| compound | space group | theory | result |
|---|---|---|---|
| Li4PaS5 | I4/m | r2SCAN meta-GGA | sizes of spin moments (with spin-orbit coupling, S) 0.16 μB; net spin moment (with spin-orbit coupling) 0.99 μB per formula unit |
| LiZrNiAl | F-43m | r2SCAN meta-GGA | volume 14 Å³ per atom |
| CsK2CrCl8 | P2/m | r2SCAN+U+rVV10 | volume 26 Å³ per atom |
| Zr6PdTe2 | P-62m | r2SCAN meta-GGA | electrons per atom (filled shells, Te 5p) 4.2; band centre from the Fermi level (filled shells, Te 5p) -5.15 eV |